Computed values

GeSb2Te4 (R3m), sheet, 1 layer | SCAN (remark: doubtful) | VBM depth below vacuum: 5.24 eV
(001)-oriented CoWP surface (Pnma), 6.7 Å film | DFT-r2SCAN | WF: 4.26 eV